Simulation summary

At the r²SCAN+D3(BJ) level, the Cd$_{\mathrm{In}}$ defect in AuAg$_{2}$In (I$\bar{4}$m2) (substituted fraction x = 1/8) shows a density of states within about 0.4 eV of the Fermi level of 0.301 states/eV per atom.

At the LDA+U+SOC level, the (10-10) surface of EuCdSn (P63mc) (4.2 Å film) shows a largest spin moment on one atom of 6.740 μB and a largest orbital moment on one atom, in size of 0.019 μB.

At the TM level, a neutral N vacancy (site 3 of 5) in Ta3W5C3N5 (Pm) (32-atom cell, from the pure elements) (remark: doubtful: it includes the strain energy of another functional's geometry) shows a formation energy of 1.62 eV.

At the r²SCAN level, a neutral Ga-on-In antisite (site 4 of 5) in In5Ga3Sb8 (P1) (32-atom cell) shows a mean outward shift of the defect site's first shell of neighbours of -0.133 Å and a largest shift of a host atom of 0.144 Å.

According to r²SCAN+SOC, the V$_{\mathrm{C}}^{0}$ defect (next to 1 Mo, 2 Ti and 3 Zr) in Zr$_{2}$TiMoC$_{4}$ (C2/m) (32-atom simulation cell, with respect to the elemental phases) (remark: doubtful: it includes the strain energy of another functional's geometry) has a formation energy of 0.49 eV.

At the r²SCAN level, a neutral Mg-on-Pt antisite in SrMgPt2Sn (I-4m2) (25-atom cell) shows a density of states within about 0.4 eV of the Fermi level of 0.452 states/eV per atom.

At the PBEsol+DMFT level, the V$_{\mathrm{Mn}}^{0}$ defect in Mg$_{3}$MnO$_{4}$ (Cmmm) (32-atom supercell) shows a largest lasting moment of a d shell in the paramagnet of 4.827 μB and a largest instantaneous moment of a d shell of 4.844 μB.

According to PBEsol, a (010) film of Ge3O4 (about 12 Å thick) has an ionization energy of 5.85 eV.

According to r²SCAN+SOC, Rh$_{4}$Cu(110) surface (I4/m) (t$_{film}$ = 12.6 Å) has a computed band gap of 0.00 eV.

According to LDA, the Cd$_{\mathrm{In}}$ defect (site 2 of 3) in ordered In$_{0.5}$Ga$_{0.25}$Al$_{0.25}$Sb (P$\bar{4}$m2) (substituted fraction x = 1/8) (remark: doubtful: it includes the strain energy of another functional's geometry) has a substitution energy of 0.54 eV.

At the PBEsol level, the Cr$_{\mathrm{Sn}}$ defect in L12 Pd$_{3}$Sn (substituted fraction x = 1/8) (remark: doubtful: the moment doesn't fit the electron count, so bands are partly filled on this k-mesh) shows a net spin moment of the cell of 3.738 μB and a largest spin moment on one atom of 3.098 μB.

According to r²SCAN+SOC, SrCa2Mg2Ga2 (R-3m) (remark: doubtful: it includes the strain energy of another functional's geometry) has a formation energy of -0.31 eV per atom.

At the PBEsol level, BaMg$_{2}$Au$_{4}$Zn (R$\bar{3}$m) shows a formation energy of -0.51 eV per atom.

According to r²SCAN, Mg$_{7}$PdC$_{4}$ (Amm2) (middle dopant–dopant configuration) has an interaction energy of the pair (negative for attraction) of -0.729 eV.

At the HSE06 level, Ca2TeCl2 (P-3m1) shows a computed widest gap near the Fermi level of 3.571 eV and a computed gap between filled and empty levels of 3.571 eV.

At the PBEsol level, the (110) surface of VP (I41md) (13.3 Å film) shows a work function of 4.23 eV.

According to optB88-vdW, the Bi$_{\mathrm{V}}$ defect in zircon-type yttrium orthovanadate (substituted fraction x = 1/6) has a computed widest gap near the Fermi level of 2.170 eV and a computed gap between filled and empty levels of 2.170 eV. When undoped YVO4 (I41/amd) is measured, the band gap is 3.8 eV.

At the HSE06 level, Bi substituting for Tl in TlTe (C2/c) (1 in 16) shows a density of states within about 0.4 eV of the Fermi level of 0.103 states/eV per atom.

According to PET-OMat-S (machine-learned potential), the Nb$_{\mathrm{Cd}}$ defect in wurtzite-stannite Cu$_{2}$CdSiS$_{4}$ (substituted fraction x = 1/4) has a substitution energy of 1.58 eV.

At the HSEsol level, the Na$_{\mathrm{Hf}}$ defect in OII-hafnia (substituted fraction x = 1/8) shows a computed widest gap near the Fermi level of 2.930 eV, a computed gap between filled and empty levels of 1.474 eV, a net spin moment of the cell of 3 μB and a largest spin moment on one atom of 0.795 μB. Experimentally, undoped HfO2 (phase not stated) has a band gap of 5.8 eV (approximate).

At the r²SCAN level, the (100) surface of Cd3Zn2Te5 (I-4m2) (4.5 Å film) shows a surface energy of 0.24 J/m².

According to HSE06, BaLa$_{3}$(110) surface (P4/mmm) (t$_{film}$ = 7.9 Å) (remark: doubtful: it includes the strain energy of another functional's geometry) has a surface energy of 0.52 J/m².

At the r²SCAN level, the (110) surface of TiTcCoSn (F-43m) (6.5 Å film) shows a work function of 4.38 eV.

At the HSE06 level, the (100) surface of Mg2MnSe3 (Imm2) (4.2 Å film) (remark: not the ground state) shows a largest spin moment on one atom of 4.500 μB.